Calculated properties

a-Si₃N₄ with an areal density of 4.3 per nm² for NH₂ and 4.3 per nm² for NH, reaction N-[C4H8O]* + Hf(OtBu)4 → N-Hf(OtBu)3* + [C4H8O]OtBu* (Hf(OtBu)4 = tetrakis(tert-butoxo)hafnium) at a full inhibitor layer of butanal (bound by butanal → C4H8O*; 0.9 per nm²), 1.16 nm² cell by HSE06-D3(BJ)//r²SCAN+rVV10 (remark: not checked against measurements; a higher saddle may lie on the way; an unconfirmed saddle; crowded by its periodic images; its edge-sharing tetrahedra may be unusually reactive; one patch of a glass that a learned potential made; the slab has a lower form) => Ea from the adsorbed state 2.95 eV
OH-functionalized amorphous SiO₂ at 4.1 OH/nm², etch step (*O)2Si(OH)2 + H3PO4(g) → (*O)Si(OH)2(OPO(OH)2) + *OH (H3PO4 breaking the Si-O back bond; once the site has reacted with 1 H2O), at the Si that starts bonded to O at 1.61, O at 1.63, O at 1.63 and O at 1.63 Å, whose 1.63 Å bond breaks, 1.45 nm² cell by r²SCAN+rVV10 (remark: this method missed its lab check on barriers; a higher saddle may lie on the way; one patch of a glass that a learned potential made; one site of one small amorphous model; the surface is metastable, as it has a lower form) => energy barrier from the adsorbed reactants to the transition state 1.16 eV, TS energy relative to isolated reactants -0.35 eV, reverse barrier 0.66 eV
TiN(111), with a full layer of O in the places of the next N, and H on one O in three, reaction O-H* + hexyne → O-(hexyne·H)* (hexyne = 3-hexyne), 0.93 nm² cell by rev-vdW-DF2//r²SCAN+rVV10 (remark: r2SCAN+rVV10 missed its lab check on barriers; a higher saddle may lie on the way; its electronic state is in doubt) => Ea from the adsorbed state 0.92 eV, ETS relative to the separated reactants 0.12 eV
bare (111) face of copper, reaction C2H3O2* + NH3 → AcOH + NH2* at a full inhibitor layer of acetic acid (bound by AcOH → C2H3O2* + ½ H2; 6.7 per nm²), 1.48 nm² cell by r²SCAN+rVV10 (remark: this method missed its lab check on layers' densities and losses; includes a rearrangement of the surface; other bonds change too) => Ea from the adsorbed state 0.82 eV
Si(001) surface with a 2×1 surface unit cell and H termination, reaction PH3(g) + H* → PH2* + H2(g) (exchange with a surface group; the two bonds swap partners) at a surface Ge atom next to Si, 2.36 nm² cell by RPBE//r²SCAN+rVV10 (remark: not checked against measurements) => activation barrier from the adsorbed state 2.00 eV, ETS relative to separated reactants 2.22 eV, Eb,rev referenced to the adsorbed products 2.29 eV, ΔE‡_overall, largest rise from any state to a subsequent one, desorption step included 2.22 eV
OH-covered Cu₂O(100) (5.6 bridging OH per nm²), a model for native Cu oxide, reaction MoCl5 → MoCl4* + Cl*, 1.43 nm² cell by r²SCAN+rVV10 (remark: this method missed its lab check on barriers; a lower path may exist; a spin crossing wasn't calculated; an electron probably moves on adsorption; includes a rearrangement of the surface) => Ea from the adsorbed state 0.65 eV
amorphous HfO2 with 6.7 OH per nm², reaction OH* + PhSH → SPh* + H2O (PhSH = benzenethiol), 1.19 nm² cell by optB88-vdW//r²SCAN+rVV10 (remark: r2SCAN+rVV10 missed its lab check on barriers; an approximate top, which may be no true saddle; one patch of a glass that a learned potential made) => Ea from the adsorbed state 0.13 eV, ETS relative to the separated reactants -0.99 eV
hydroxylated α-Al2O3(0001), with 15.3 bridging OH per nm², reaction O-AlMe2* → O-Al(CH2)* + CH4 (hydrogen transfer between ligands; following O-H* + AlMe3 → O-AlMe2* + CH4; the grafted Al is bonded to one O and one OH of the surface), 1.37 nm² cell by r²SCAN+rVV10 (remark: not checked against measurements; a lower path may exist) => energy barrier 2.89 eV, Eb,rev referenced to the adsorbed products 1.04 eV
stepped 4H-SiC(0001̄) surface with bilayer steps, H-terminated except at the reaction site, reaction SiH2Cl2(g) → SiH2Cl* + Cl* (dissociative adsorption; SiH2Cl goes to the C atom and Cl to the Si atom) at an atom of a step's edge and a top atom bonded to it (bare Si and bare C), 2.62 nm² cell by r²SCAN+rVV10 (remark: this method missed its lab check on barriers; no saddle was found; the barrier from the intact adsorbed state is unknown) => activation energy relative to the initial point of the path 0.00 eV
otherwise H-passivated Si(111) surface, reaction CH3* + H* → CH4(g) (recombinative desorption) at two neighbouring top atoms (Si-CH3 and Si-H), 1.15 nm² cell by rev-vdW-DF2//r²SCAN+rVV10 (remark: r2SCAN+rVV10 missed its lab check on barriers; a state with two lone dangling bonds may have a lower, spin-polarized form) => energy barrier 2.92 eV, reverse activation barrier Ea,r with respect to the adsorbed products 0.89 eV
disordered RuO2 layer on Ru(0001), with 3.8 OH per nm² (a model of ruthenium's native oxide), reaction MoCl5 → MoCl4* + Cl*, 1.57 nm² cell by optB88-vdW//r²SCAN+rVV10 (remark: r2SCAN+rVV10 missed its lab check on barriers; a lower path may exist; includes a change of the surface's moments; includes a rearrangement of the surface; its electronic state is in doubt; one patch of a glass that a learned potential made; other bonds change too) => Ea from the adsorbed state 0.38 eV
GaN(0001) with adsorbed H, reaction NH3(g) + H* → NH2* + H2(g) (exchange with a surface group; the molecule's H atom bonds to the surface group's H atom, and the rest of the molecule stays on the surface) at a surface Ga atom, H on three top atoms in four, 1.05 nm² cell by r²SCAN+rVV10 (remark: not checked against measurements) => activation barrier from the adsorbed state 1.74 eV, ETS relative to separated reactants -0.26 eV, Eb,rev referenced to the adsorbed products 0.41 eV